Simulation summary

| Crystal | Case | Theory | Remark | Result |
|---|---|---|---|---|
| α-cristobalite SiO$_{2}$(101) with a single-silanol density of 4.9 × 10^14 cm⁻² | etch step (*O)2(*S)SiF + HF(g) → (*O)(*S)SiF2 + *OH (HF breaking the Si-O back bond; S in place of one of the site's O neighbours), A = 1.63 nm² per surface cell | r2SCAN+rVV10 | - | silicon-fluorine distance in the transition-state geometry, for the bond that forms 1.89 Å; oxygen-hydrogen distance in the transition-state geometry, for the bond that forms 1.14 Å; F-H separation at the saddle point (bond broken in the reaction) 1.24 Å; Si-O separation at the saddle point (bond broken in the reaction) 1.75 Å; lower-bound estimate of the imaginary harmonic frequency at the transition state 691 cm⁻¹ |
| F/NH-terminated a-Si$_{3}$N$_{4}$ (4.3 F/nm², 4.3 NH/nm²) | etch step (*N)2SiF2 + CF4(g) → (*N)SiF3 + *N(CF3) (CF4 breaking the Si-N back bond; once the site has reacted with 1 HF), at the Si atom initially bonded to two F (1.58, 1.58 Å) and two N (1.72, 1.74 Å), 1.72 Å bond cleaved, 1.16 nm² surface cell | r2SCAN+rVV10 | one patch of a glass that a learned potential made; one site of one small amorphous model; the surface is metastable, as it has a lower form | Si-F distance at the transition state (a bond that the reaction forms) 1.77 Å; N-C distance at the transition state (a bond that the reaction forms) 2.29 Å; scissile F–C bond length in the transition structure 1.99 Å; scissile Si–N bond length in the transition structure 1.85 Å; TS imag. freq. (lower limit) 293 cm⁻¹ |
| (100) face of silicon in the 2×1 reconstruction, with each dimer passivated by one NH$_{2}$ and one H and NH$_{2}$ confined to one side of the row | etch step (*Si)2(*SiH)Si(NH2) + HF(g) + HF(g) → (*Si)2(*SiH)SiF + HF(g) + NH3(g) (HF replacing NH2, with a second HF as the proton's relay), 1.18 nm² slab model | r2SCAN+rVV10 | the saddle covers only a later part of the step | Si-F distance at the transition state (a bond that the reaction forms) 1.67 Å; F-H distance at the transition state (a bond that the reaction forms) 0.94 Å; N-H distance at the transition state (a bond that the reaction forms) 1.02 Å; F-H distance at the transition state (a bond that the reaction breaks, shorter of two) 1.59 Å; F-H distance at the transition state (a bond that the reaction breaks, longer of two) 2.40 Å; scissile Si–N bond length in the transition structure 2.60 Å |
| Si0.5Ge0.5(100)-(2×1), with one H on each dimer atom | etch step (*Ge)(*GeH)(*Si)SiH + HF(g) → (*Ge)(*Si)SiHF + *GeH2 (HF breaking the Si-Ge dimer bond), at a site where one Si atom starts bonded to H at 1.49, Si at 2.36, Ge at 2.40, Ge at 2.45 Å, 1.22 nm² cell | r2SCAN+rVV10 | one random arrangement of the alloy | silicon-fluorine distance in the transition-state geometry, for the bond that forms 2.09 Å; germanium-hydrogen distance in the transition-state geometry, for the bond that forms 2.05 Å; F-H separation at the saddle point (bond broken in the reaction) 1.01 Å; Si-Ge separation at the saddle point (bond broken in the reaction) 3.08 Å; lower-bound estimate of the imaginary harmonic frequency at the transition state 298 cm⁻¹ |